Calculated properties

crystal; method; remark; formation energy w.r.t. CH4(g) + H2(g) [eV]
cyclo-C(CH2CH3)CH2CH2CH2CH2 adsorbed on the Ni/Si-terminated NiSi(111) surface; RPBE//rev-vdW-DF2; the same calculation in rev-vdW-DF2 missed its lab check; 6.27
cyclo-C(CHC)CCCHCH adsorbed on Rh(211); rev-vdW-DF2; this method missed its lab check; 7.23